An oxygen interstitial (O$_\text{i}$) in ZrB$_{2}$ (zirconium boride) (P6/mmm, No. 191) (additional low-lying site, O in 1-fold B coordination, offset by 1.29 Å from the nearest unrelaxed B position) was studied in RPBE on rescaled r²SCAN geometries (remark: not checked against measurements), where its ΔE without ZPE vs. the lowest-energy r2SCAN site (O next to 2 B) equals 0.13 eV.
Within PBEsol on rescaled r²SCAN geometries, an iodine interstitial (I$_\text{i}$) in IrSi (iridium monosilicide) (Pnma, No. 62) (another low-energy configuration, substitutional I on the Si sublattice with the ejected Si left off-lattice, I with 6 Ir and 2 Si neighbors and 0.12 Å from the closest Si site of the perfect crystal) (remark: not checked against measurements; the lowest interstitial has a host atom off its site, which may take a high barrier to reach; the small cell strains the interstitial, raising its energy) is found to have an energy above the r2SCAN ground-state configuration (I coordinated by 6 Ir and 3 Si, host Si displaced from its lattice position, ZPE not included) of 0.01 eV.
Within r²SCAN+rVV10 on rescaled r²SCAN geometries, a carbon interstitial (C$_\text{i}$) in PtAl$_{2}$ (platinum dialuminide) (Fm$\bar{3}$m, No. 225) (a further low-energy position, kick-out configuration with C in place of Pt and host Pt off its regular sites, C neighboring 6 Al and lying 0.60 Å off the closest ideal Pt site) (remark: not checked against measurements; the lowest interstitial has a host atom off its site, which may take a high barrier to reach) is found to have a site energy relative to the r2SCAN minimum, C surrounded by 5 Al with displaced host Pt, ZPE-uncorrected of 0.00 eV.
Within r2SCAN meta-GGA, a bromine interstitial (Br$_\text{i}$) in Cu (copper) (Fm$\bar{3}$m, No. 225) (additional low-lying site, Br in 7-fold Cu coordination, offset by 1.57 Å from the nearest unrelaxed Cu position) (remark: not checked against measurements; the small cell strains the interstitial, raising its energy) is found to have a relative energy above the r2SCAN lowest-energy site, where Br has 6 Cu nearest neighbors and host Cu atoms are relaxed off their lattice sites, no ZPE of 0.07 eV.
A nitrogen interstitial (N$_\text{i}$) in TiB$_{2}$ (titanium diboride) (P6/mmm, No. 191) (another low-energy site, N with 2 B and 3 Ti neighbors, 1.61 Å from the nearest ideal B lattice position) was studied in PBEsol on rescaled r²SCAN geometries (remark: not checked against measurements), where its relative energy above the r2SCAN lowest-energy site, where N has 2 B nearest neighbors and host B atoms are relaxed off their lattice sites, no ZPE equals -0.12 eV.
An oxygen interstitial (O$_\text{i}$) in VSi$_{2}$ (vanadium disilicide) (P6$_{2}$22, No. 180) (another low-energy site, O with 2 Si and 2 V neighbors, 1.66 Å from the nearest ideal Si lattice position) was studied in r²SCAN+rVV10 on rescaled r²SCAN geometries (remark: not checked against measurements), where its E − E$_{ref}$ (no ZPE, ref. = most stable site in r2SCAN, with O adjacent to 2 Si + 2 V) equals 0.12 eV.
Within r2SCAN meta-GGA, an oxygen interstitial (O$_\text{i}$) in V$_{2}$N (divanadium nitride) (P$\bar{3}$1m, No. 162) (another low-energy site, O coordinated by 6 V and 1 N, host N displaced off its lattice sites, 1.89 Å from the nearest ideal V site) (remark: not checked against measurements) is found to have an E − E$_{ref}$ (no ZPE, ref. = most stable site in r2SCAN, with O adjacent to 6 V + 2 N) of 0.07 eV.
Within r²SCAN+rVV10 on rescaled r²SCAN geometries, interstitial Cl in Ni2Al3 (P-3m1) (another low site, Cl takes a site of Ni and pushes that atom out, Cl next to 4 Al, host Ni displaced off the lattice sites, 0.69 Å from the nearest ideal Ni site) (remark: not checked against measurements; the lowest interstitial has a host atom off its site, which may take a high barrier to reach) is found to have a site energy relative to the r2SCAN minimum, Cl surrounded by 4 Al with displaced host Ni, ZPE-uncorrected of 0.01 eV.